Q: What does GGA-PBE give for a freestanding sheet of ZrSeTe?
A: The calculated band gap is 0.00 eV.

Task: estimate the LDA result for MnAl$_2$B$_6$ [No. 166].
Answer: calculated band gap 0.00 eV

Q: What does vdW-DF give for Ru$_2$Pt [No. 155]?
A: The calculated band gap is 0.00 eV.

Task: estimate the r²SCAN result for ordered Sn$_{1.5}$Ge$_{1.5}$N$_4$ [No. 174].
Answer: calculated band gap 0.96 eV

Q: What does HSE06 give for hexagonal sodium antimonide?
A: The calculated band gap is 0.99 eV.
As measured, it has a band gap of 1.1 eV (α).

Task: estimate the HSE06@PBE result for SnSi$_2$O$_6$ [No. 5].
Answer: calculated band gap 5.22 eV

Task: estimate the GGA-PBEsol result for CrF$_2$ (chromium difluoride) [No. 14] (uniaxial strain ∥ [100]: +1.5%).
Answer: calculated band gap 0.78 eV

Task: estimate the r2SCAN+rVV10 result for In$_2$O$_3$ (indium(III) oxide) [No. 152] (+0.5% (11$\bar{2}$0) biaxial strain).
Answer: calculated band gap 0.77 eV
As measured, unstrained In2O3 (Ia-3) has a band gap of 2.7 eV.

Q: What does GGA-PBEsol give for In3Ga3P4Sb2 [Cm] (on the lattice of In3Ga3As4Sb2)?
A: The calculated band gap is 0.00 eV.

Q: What does MS2 give for B$_2$Al$_2$N$_3$P [No. 25]?
A: The calculated band gap is 0.00 eV.

Q: What does r²SCAN give for K$_2$Au$_2$GeSe$_4$ [No. 70] (lattice fixed to that of K$_2$Ag$_2$GeSe$_4$)?
A: The calculated band gap is 1.28 eV.

Q: What does HSE06 give for cubic perovskite SrCoO3 [Pm-3m] (-1.6% biaxial strain in the (001) plane)?
A: The calculated band gap is 0.00 eV.